First-principles data

formula & space group & case & experimental value & method & result \\
\hline
Ba3Y2Cu2PtO10 & C2/m, monoclinic & - & - & r2SCAN+U & shear modulus 56 GPa; Young's modulus 144 GPa \\
Li5Ni2Si2 & P-3m1 & - & - & r2SCAN meta-GGA & formation energy -0.29 eV/atom \\
Sn2As5 & C2/m & - & - & HSE06 hybrid DFT & calculated least direct gap 1.03 eV \\
wurtzite gallium arsenide & P63mc, hexagonal & (21-30) surface & GaAs (zinc-blende, F-43m): surface energy = 0.86 J/m² ((110) face) & r2SCAN meta-GGA & surface energy 0.64 J/m2 \\